Calculated properties

Rb2LiPSe4 [Fddd] was studied in r2SCAN+rVV10, where its theoretical Eg (direct) equals 2.07 eV. Within r2SCAN, Cu₂MnGeTe₂S₂ [Fmm2, No. 42] is found to have a theoretical Eg (direct) of 0.47 eV and a bandgap calculated with spin–orbit coupling (SOC) of 0.47 eV.